DFT results

Q: What does r2SCAN meta-GGA give for monoclinic ordered W<sub>0.5</sub>Mo<sub>0.5</sub>Si<sub>2</sub>(0 1 0) surface in P2<sub>1</sub>/m (9.1 Å film)?
A: The vacuum work function is 4.26 eV.

Task: estimate the GGA-PBE result for hexagonal ZrMoN<sub>2</sub>(11-20) surface in P-6m2 (6.0 Å film).
Answer: vacuum work function 3.58 eV